When LuHI2 [P63/mmc] (+0.8% uniaxial strain along [11-20]) is calculated with HSE06+D3 (remark: doubtful: the cell may not be fully relaxed), the uniaxial tensile stress (negative in compression) is 0.506 GPa. We ran DFT (r2SCAN) on CaCu2O3 [Pmmn] (-3% uniaxial strain along [100]) (remark: doubtful) and found that its uniaxial tensile stress (negative in compression) is -3.587 GPa. We ran mBEEF on KC2N2I [#12] (uniaxially strained by +1% along [010]) and found that its uniaxial tensile stress (negative in compression) is 0.081 GPa. We ran hybrid DFT (HSE06) on HfScIr2 intermetallic [#131] (uniaxially strained by +2.4% along [100]) and found that its uniaxial tensile stress (negative in compression) is 0.034 GPa. When Lu3ScSb4 [Pm-3m] (+3% uniaxial strain along [111], other dimensions held) is calculated with DFT (PBEsol), the uniaxial tensile stress (negative in compression) is 2.659 GPa. When Co6PtPd [P4/mmm] (+1.2% uniaxial strain along [110]) is calculated with EAM (force field), the uniaxial tensile stress (negative in compression) is 1.830 GPa. When GaIn3N2Sb2 [Pm] (+2.4% uniaxial strain along [001]) is calculated with DFT (r2SCAN), the uniaxial tensile stress (negative in compression) is 0.801 GPa. We ran DFT (PBEsol) on ScNiGa intermetallic [#189] (uniaxially strained by -1.5% along [1-100]) and found that its uniaxial tensile stress (negative in compression) is -1.843 GPa. When Sc2Cu2Ga intermetallic [#127] (+2.4% uniaxial deformation along [110], cell otherwise fixed) is calculated with DFT (r2SCAN), the uniaxial tensile stress (negative in compression) is 3.490 GPa. We ran DFT (PBEsol) on PtSn4-type IrSn4 (uniaxially strained by -1% along [001]) and found that its uniaxial tensile stress (negative in compression) is -1.360 GPa. We ran r2SCAN+D3(BJ) on Bi2SbTe3 [P-3m1] (-4.5% uniaxial strain along [0001], other dimensions held) and found that its uniaxial tensile stress (negative in compression) is -2.185 GPa. We ran DFT (PBEsol) on the indium aluminum antimonide In7AlSb8 [#25] (uniaxially strained by -1.5% along [001]) and found that its uniaxial tensile stress (negative in compression) is -1.313 GPa. We ran CHGNet 0.3.0+D3(BJ) (machine-learned potential) on RbIBr2 [R-3m] (+2.4% uniaxial strain along [0001]) and found that its uniaxial tensile stress (negative in compression) is 0.092 GPa. We ran HSE06+D3 on C6H6S6 [P21/c] (+2.4% uniaxial strain along [010], other dimensions held) and found that its uniaxial tensile stress (negative in compression) is 0.350 GPa. We ran DFT (PBEsol) on the silver platinum boride AgPtB [#164] (uniaxially strained by -1% along [11-20]) and found that its uniaxial tensile stress (negative in compression) is -0.333 GPa. We ran DFT (PBEsol) on the dysprosium copper silicide DyCu2Si2 [#139] (uniaxially strained by +2% along [001]) and found that its uniaxial tensile stress (negative in compression) is 3.328 GPa.